{"compound": "3R-molybdenum diselenide", "space_group": "R3m", "system": "Ni interstitial", "method": "r2SCAN+rVV10, against HSE06's band edges", "defect's donor level, below the conduction-band bottom [eV]": 1.23, "defect's deepest level, from the nearer band edge [eV]": 0.18}
{"compound": "Pd2YSr (001)", "space_group": "P21/m", "method": "r2SCAN+rVV10", "surface energy [J/m²]": 0.8}